First-principles data

## La2Rh3Ge5 in Ibam, compare: mixture
DFT (PBEsol) results
V0 (PBEsol): 18.38 Å^3/atom
formation energy calculated with the PBEsol functional: -0.887 eV atom⁻¹

## monoclinic Zn(OH)2·2H2O in C2, compare: mixture
DFT (PBEsol) results
V0 (PBEsol): 7.85 Å^3/atom
formation energy calculated with the PBEsol functional: -1.150 eV atom⁻¹

## cubic Rb2PoBr6 in Fm-3m, compare: elements
DFT (PBEsol) results
V0 (PBEsol): 35.32 Å^3/atom
formation energy calculated with the PBEsol functional: -1.102 eV atom⁻¹

## orthorhombic Al3Be28C14N3 in Imm2, compare: mixture
DFT (PBEsol) results
V0 (PBEsol): 7.19 Å^3/atom
formation energy calculated with the PBEsol functional: -0.378 eV atom⁻¹

## hexagonal CoH3TeO6 in P6_3, compare: mixture
DFT (PBEsol) results
V0 (PBEsol): 9.30 Å^3/atom
formation energy calculated with the PBEsol functional: -1.038 eV atom⁻¹

## tetragonal Ga5CoY in P4/mmm, compare: unasked
DFT (PBEsol) results
V0 (PBEsol): 16.64 Å^3/atom
formation energy calculated with the PBEsol functional: -0.513 eV atom⁻¹

## monoclinic CoRb2S3 in C2/m, compare: mixture
DFT (PBEsol) results
V0 (PBEsol): 27.93 Å^3/atom
formation energy calculated with the PBEsol functional: -0.688 eV atom⁻¹
maximum atomic moment m_max at the PBEsol level: 1.84 μ_B

## tetragonal Al5Ga4Yb3 in P4/mmm, compare: mixture
DFT (PBEsol) results
V0 (PBEsol): 18.03 Å^3/atom
formation energy calculated with the PBEsol functional: -0.435 eV atom⁻¹